DFT results

gaseous SnH2Br (name: bromodihydridotin) was studied in ωB97X-D3(BJ), where its Hirshfeld charge of the tin atom equals 0.34 e, its q_Hirshfeld per H atom equals -0.07 e, its Hirshfeld charge of the bromine atom equals -0.19 e, its unpaired spin population on tin from Hirshfeld analysis equals 0.73, its Hirshfeld spin population per H atom equals 0.08 and its unpaired spin population on bromine from Hirshfeld analysis equals 0.10.
the asymmetric 33.6° grain boundary (-2 -13 5)/(-3 -3 2) (Σ33) in bcc Nb was studied in GGA-PBEsol (remark: not checked against measurements), where its GB energy equals 1.28 J/m^2.
Within ωB97M-V/SMD//B3LYP-D4 with no outer waters, the change from [NbOF2(OH)(H2O)2] (distorted octahedron, spin multiplicity 1) to [NbOF2(OH)(H2O)] (trigonal bipyramid, spin multiplicity 1) in aqueous medium (water gained or lost referenced to the liquid) (remark: not checked against measurements) is found to have a standard Gibbs energy change at 25 °C of 16.8 kJ/mol.
Slip by 1/2[1-10] on (111) in Si (Fd-3m) (in the glide set) was studied in LDA on r2SCAN geometries (remark: not checked against measurements), where its unstable stacking fault energy γ_usf with relaxation only normal to the slip plane equals 4359 mJ/m².
atomic Cl adsorbed on α-quartz SiO2(10-10) with 7.6 vicinal silanols per nm² (coverage of 0.76 × 10¹⁴ cm⁻²) was studied in r2SCAN+rVV10 (remark: this method missed its lab check), where its adsorption energy, defined as E(adsorbate/surface) − E(surface) − E(free adsorbate) equals -0.47 eV and its ΔE_ads relative to ½ Cl2(g) equals 0.84 eV.
Within LDA on PBEsol geometries, scandium atoms randomly occupying aluminum lattice sites in cubic Al3 Sc1 (Pm-3m) (Al-site fraction 16%, overall site fraction 12.0/100) is found to have a N(EF) of 0.65 states/(eV atom).
Within GGA-PBEsol, diffusion of the interstitial O along the Σ5 (310)[001] symmetric tilt grain boundary in CsCl-type NiAl (remark: not checked against measurements) is found to have a migration barrier along [001] of 0.85 eV, a migration barrier along [1-30] of 1.70 eV, an excess migration barrier over bulk for the easiest direction of 0.69 eV and a migration barrier in the easiest direction minus the bulk's, plus the segregation energy of -1.19 eV.
Within HSE06 on r2SCAN+rVV10 geometries, a WS2 monolayer on a polar single-layer CuInP2S6 substrate (2×2/1×1 interface, polar sheet strained to commensurability, its P toward WS2, Cu-side contact) (remark: not checked against measurements) is found to have an E_VBM(WS2) − E_VBM(polar layer) of 0.543 eV, a top of the WS2 valence band referred to the vacuum level under the polar layer of -6.651 eV, a conduction band edge difference (WS2 minus polar layer) of 0.470 eV and an ECB of WS2 on the vacuum scale (zero in the vacuum beneath the polar layer) of -4.322 eV.
Within DD-RSH-CAM, P substituting for Al in 2H-AlN (remark: a charge may not be stable) is found to have a (−2/−4) defect level above the top of the valence band of 6.14 eV and a (−2/−4) defect level below the bottom of the conduction band of 0.25 eV.
Within GGA-PBEsol, magnesium-doped tetragonal HfO2 (space group P42/nmc) with Mg on 6.25% of its cation sites and compensating vacancies on 3.12% of its O sites (in-plane lattice fixed to the polar phase's (111) plane at 0% biaxial strain, most stable orientation of this phase, one Hf30Mg2O62 special quasirandom structure) (remark: not checked against measurements; the tetragonal cell is distorted, and is tetragonal only on average) is found to have an ε∞ (mean) of 5.01.
the gas-phase ion-pair formation e⁻ + IrI(CO)3 → IrI(CO)2⁻ + CO⁺ + e⁻ was studied in r2SCAN-D4//ωB97X-D3(BJ) (remark: not checked against measurements), where its thermodynamic threshold energy at 0 K equals 13.21 eV.
the electron-induced dipolar dissociation of gaseous RuFCl into Cl⁻ and RuF⁺ was studied in CCSD(T)//ωB97X-D3(BJ) (remark: not checked against measurements), where its thermodynamic threshold energy at 0 K equals 8.98 eV.
An H atom (neighbours Ga at 1.63 Å (which has 2 O), Ga at 1.70 Å (5 O); nearest O at 2.37 and 2.51 Å) at an O vacancy holding one H (charge -1; as H on metal; the missing O was bonded to 3 Ga; nearest metals Ga at 1.3 Å, Ga at 2.0 Å, Ga at 2.4 Å, Ga at 3.0 Å and Ga at 3.5 Å) in non-crystalline Ga-Zn oxide of metal composition Ga:Zn = 5:1 was studied in r²SCAN (remark: such values missed their lab check, which had only other elements; a learned potential made the glass; metals trap two of the electrons, and in HSE06 such forms are almost never as stable as charge +1), where its nuclear quadrupole coupling constant C_Q of ²H equals 0.107 MHz and its asymmetry ηQ of the quadrupole coupling tensor equals 0.09.
The reaction SiH4(g) → SiH3* + H* (dissociative adsorption; SiH3 goes to the C atom and H to the Si atom) at the two atoms of one dimer (bare Si and bare C) on clean silicon (001) surface with a 2×1 reconstruction (2.36 nm² surface cell) was studied in r2SCAN+rVV10, where its transition-state interatomic distance of the Si–C bond made in the reaction equals 2.66 Å, its transition-state interatomic distance of the H–Si bond made in the reaction equals 1.69 Å, its R(Si-H) in the transition-state geometry, bond broken equals 1.60 Å and its lower limit of the transition-state imaginary frequency equals 146 cm-1.
An O atom (neighbours Ga at 1.82 Å (which has 4 O), In at 2.04 Å (5 O), In at 2.26 Å (4 O); 3.21 Å from the defect) at an O vacancy (charge 0; the missing O was bonded to 2 In and 1 Ga; nearest metals In at 1.9 Å, In at 2.0 Å, Ga at 2.9 Å, Zn at 3.9 Å and Zn at 4.0 Å) in low-density a-InGaZnO4 (ρ = 5.53 g/cm³) was studied in HSE06 ΔSCF on r2SCAN geometries (remark: not checked against measurements; a learned potential made the glass), where its O 1s XPS binding energy shift vs. the mean over O atoms in the defect-free film equals -0.62 eV.
gaseous GaF3(PMe3) (name: trifluoro(trimethylphosphine)gallium) was studied in B2GP-PLYP-D3(BJ)//ωB97X-D3(BJ) (remark: not checked against measurements), where its first vertical ionization energy equals 10.69 eV, its adiabatic ionization energy (cation is a weakly bound complex of fragments) equals 9.17 eV, its adiabatic electron affinity EA_ad (anion fragments into a weakly bound complex) equals 0.40 eV and its vertical detachment energy of the anion (weakly bound fragments) equals 3.60 eV.
Within r²SCAN, interstitial Ga (Ga_i) diffusion in monoclinic Hf1 O4 Zr1 (Pc) (an ordered alloy, path: the lowest for long-range travel along one line, charge +1) (remark: not checked against measurements) is found to have a diffusion energy barrier of 1.66 eV.
Within r2SCAN+SOC + Boltzmann transport with a constant mean free path, CeMg2Si2-type BaPd2As2 (r2SCAN-optimized geometry) (remark: the same calculation in r2SCAN missed its lab check) is found to have an apparent carrier density 1/(e·abs(⟨RH⟩)) at 295 K of 3.77 ×10²² cm⁻³ and a Hall mobility per nm of mean free path at 295 K of 0.738 cm2/V·s.
an extra P atom in amorphous Ta2N (relaxed from the largest voids, mean over sites) was studied in RPBE on r2SCAN geometries (remark: the same calculation in r2SCAN missed its lab check; a learned potential made the glass; the glass settled further at some sites; other atoms move most in some hops; single hops understate the barrier to diffusion), where its single-hop diffusion barrier, easiest hop equals 1.93 eV and its saddle-point solution energy of the lowest-barrier hop vs. bulk P equals 0.22 eV.
the gas-phase DI process e⁻ + Co(SiCl3)(CO) → Co(SiCl3)⁺ + CO + 2e⁻ accompanied by isomerization of the fragment ion was studied in B2GP-PLYP-D3(BJ)//ωB97X-D3(BJ) (remark: not checked against measurements; a ground state's spin is unsure), where its thermodynamic threshold energy at 0 K equals 9.88 eV.
The reaction RuCp2 → C10H9Ru* + H* (by C-H scission, on the surface's metal atoms; RuCp2 = bis(cyclopentadienyl)ruthenium) at a full inhibitor layer of pyridine (bound by pyridine → C5H4N* + ½ H2; 4.5 per nm²), less one molecule per cell, on TiN(100) (clean surface) (1.78 nm² surface unit cell, gas-phase pressure of 10 Pa) was studied in transition-state theory on rev-vdW-DF2//r2SCAN+rVV10 (remark: not checked against measurements; a higher saddle may lie on the way; from a constrained structure, not a true saddle; other bonds change too; the inhibitors move aside, over an unknown barrier; with estimated vibrations), where its Arrhenius activation energy of the reaction from the adsorbed state at 250 °C equals 3.33 eV, its log k (base 10, k in s⁻¹) for the surface reaction from the adsorbed state at 250 °C equals -19.3, its log10 of the rate constant of the reverse reaction in s⁻¹ at 250 °C equals -1.3 and its decadic logarithm of the reaction probability per incident molecule at 250 °C equals -31.9.
Interstitial Cu in monoclinic HfO2 (P21/c) (net spin 1 μB at charge +2 and 0 μB at charge +1) was studied in DD-r2SCAN, where its (+2/+1) defect level above the top of the valence band equals 3.05 eV and its (+2/+1) defect level below the bottom of the conduction band equals 3.53 eV.
Within HSE06 on r2SCAN+rVV10 geometries, tetragonal (P42/nmc) ZrO2 with Ti on 6.25% of the cation sites (clamped to the polar phase's (111) plane at -3% biaxial strain, in its own lowest orientation, one quasi-random Zr30Ti2O64 cell) (remark: not checked against measurements; the tetragonal cell is distorted, and is tetragonal only on average) is found to have a HOMO energy relative to the polar Pca2_1 film, anion-aligned of -0.16 eV and a CBM relative to the polar Pca21 film's CBM, anion-aligned of 0.13 eV.
The reaction SiH2Cl2(g) → SiHCl2* + H* (dissociative adsorption) at the two atoms of one dimer (bare Ge and bare Ge) on bare Si(001)-2×1 capped with three atomic layers of Ge (2.36 nm² surface cell) was studied in transition-state theory on HSE06-D3(BJ)//r2SCAN+rVV10 (remark: r2SCAN+rVV10 missed its lab check on barriers), where its log rate (base 10, s⁻¹ per free site) with the gas at 1 Torr as the initial state, at 400 °C equals 0.3, its log rate (base 10, s⁻¹ per free site) with the gas at 1 Torr as the initial state, at 600 °C equals 0.6, its log rate (base 10, s⁻¹ per free site) with the gas at 1 Torr as the initial state, at 800 °C equals 0.8, its log rate (base 10, s⁻¹ per free site) with the gas at 1 Torr as the initial state, at 1000 °C equals 1.0, its log10 k (s⁻¹) for barrier crossing from the adsorbed state, 400 °C equals 7.5 and its log10 k (s⁻¹) for barrier crossing from the adsorbed state, 600 °C equals 8.5.
The complex formed by C substituting for Al and a native O interstitial in α-Al2O3 (C1 geometry, q = -1) was studied in r²SCAN, where its defect bond length d_O-C (shortest) equals 1.160 Å and its total spin magnetic moment equals 0 μB.
Within RPBE//rev-vdW-DF2, CH2CH2OH adsorbed on Ir(111) precovered with 11.6 F per nm² (1.03 nm² cell) (remark: the same calculation in rev-vdW-DF2 missed its lab check on clean surfaces) is found to have a reaction energy to form it from the gases CH4, H2O and H2 of 1.57 eV and an adsorption energy penalty vs. the clean surface (positive = weaker binding) of -0.84 eV.
Within transition-state theory with Eckart tunneling on ωB97M-V//ωB97X-D3(BJ), the gas-phase silylation MoO2Br2 + SiH4 → MoO2(SiH3)Br + HBr (remark: not checked against measurements) is found to have a log₁₀ of the rate coefficient in cm³ molecule⁻¹ s⁻¹ at 100 °C in the high-pressure limit of -36.1, a log₁₀ of the rate coefficient in cm³ molecule⁻¹ s⁻¹ at 200 °C in the high-pressure limit of -31.1, a log₁₀ of the rate coefficient in cm³ molecule⁻¹ s⁻¹ at 300 °C in the high-pressure limit of -27.8 and a log₁₀ of the rate coefficient in cm³ molecule⁻¹ s⁻¹ at 400 °C in the high-pressure limit of -25.4.
Within optB88-vdW//rev-vdW-DF2, the CH2C adsorbate on the Ni/Si-terminated NiSi(111) slab with a pre-existing Si adlayer of 13.0 atoms nm⁻² (surface cell area 1.16 nm²) (remark: the same calculation in rev-vdW-DF2 missed its lab check on clean surfaces) is found to have an energy of formation from CH4(g) and H2(g) of 2.10 eV and an adsorption energy penalty vs. the clean surface (positive = weaker binding) of 0.20 eV.
Mo self-diffusion along the metastable form of the coincidence interface of Mo(110) with two sheets of graphene (16:22 surface unit cell match, twist angle 6.2°, graphene strain -0.1% and -2.6%) was studied in RPBE+D4 (remark: the same calculation in r2SCAN missed its lab check; an idealized interface; its dispersion energy is unsure; the clean interface may be only metastable), where its Mo vacancy formation energy equals 0.92 eV and its formation energy of the Mo self-interstitial atom (SIA) equals 3.15 eV.
Within ωB97X-D3(BJ), gaseous MoFCl⁻ (sextet, anion of: chlorofluoromolybdenum) is found to have a Hirshfeld charge of the molybdenum atom of 0.00 e, a Hirshfeld charge of the fluorine atom of -0.47 e, a Hirshfeld charge of the chlorine atom of -0.53 e, an unpaired spin population on molybdenum from Hirshfeld analysis of 4.73, an unpaired spin population on fluorine from Hirshfeld analysis of 0.11 and an unpaired spin population on chlorine from Hirshfeld analysis of 0.15.
Within HSE06, Zr substituting for Al in zinc-blende AlAs (F-43m) (defect charge of +1) is found to have a Zr-As bond length (4 nearest As atoms) of 2.59 Å and a k_stretch(Zr–As) for the 4 nearest As atoms of 8.3 eV/Å².
Within PBEsol ΔSCF on HSE06 geometries, a Si atom (bonded to 3 O at 1.63 to 1.64 Å and 1 Si at 2.46 Å; 1.4 Å from the defect's centre; 3.8 Å into the amorphous SiO2 from the interface) at an O vacancy (charge 0; 4.0 Å into the amorphous SiO2 from the interface) in a stack of SiO2 on 4H-SiC(11-20) (remark: atoms' shifts narrowly missed their lab check; one small model of the interface; the frozen core made Si's shifts 12% too large in test molecules; includes this model's interface dipole) is found to have an EB(Si 2p) − ⟨EB⟩(Si 2p inside defect-free 4H-SiC) of 1.86 eV, a Si 2p core-level shift in the initial-state approximation, relative to the average for atoms inside the 4H-SiC in the absence of the defect of 0.83 eV and a screening contribution to the Si 2p binding-energy shift, referenced to the average peak position inside the 4H-SiC without the defect of 1.03 eV.